DFT results

Pb6S3SeTe2 in C2/m by PET-OMat-S (machine-learned potential) -> E$_{form}$ -0.5 eV atom⁻¹